Calculated properties

Formula, System, Theory, Remark, Result
adsorbate-free Ge(100) with buckled Ge-Ge dimers in a p(2×2) arrangement, "C atom (bonded to H, 2 C and Ru; C-C 1.42 to 1.44 Å, C-Ru 2.20 Å; one of 4 alike) of intact adsorbed Ru(EtCp)2, surface concentration Γ = 0.78 nm⁻²", r2SCAN on r2SCAN+rVV10 geometries, "partly dissociated, with a bond stretched by over 18%", "initial-state Bader charge of C (no core hole) -0.15 e; C Bader charge (core-hole state, incl. hole charge) -1.21 e; gain in QTAIM electron population of the adsorbate due to the core hole (exaggerates the charge transfer) 0.49; highest minus lowest initial-state C 1s core-level shift (CLS) among like atoms 0.24 eV"
"hydroxylated monoclinic ZrO2(-111), with 4.5 bridging OH per nm²", "C atom (bonded to 2 H, C and Ga; C-C 1.53 Å, C-Ga 1.98 Å; one of 2 alike) of intact adsorbed GaEt3, coverage 0.75 per nm²", r2SCAN on r2SCAN+rVV10 geometries, a bond of the surface opens, "initial-state Bader charge of C (no core hole) -0.36 e; C Bader charge (core-hole state, incl. hole charge) -1.13 e; gain in QTAIM electron population of the adsorbate due to the core hole (exaggerates the charge transfer) 0.12; highest minus lowest initial-state C 1s core-level shift (CLS) among like atoms 0.40 eV"
clean monoclinic HfO2(-111) slab, "C atom (in C3H9OSi; bonded to 3 H and Si; C-Si 1.88 Å) of reacted SiMe3(OH) (split into C3H9OSi (on Hf) and H (on O)), surface concentration Γ = 0.76 nm⁻²", r2SCAN on r2SCAN+rVV10 geometries, other products may be lower, "initial-state Bader charge of C (no core hole) -0.75 e; C Bader charge (core-hole state, incl. hole charge) -1.41 e; gain in QTAIM electron population of the adsorbate due to the core hole (exaggerates the charge transfer) 0.14"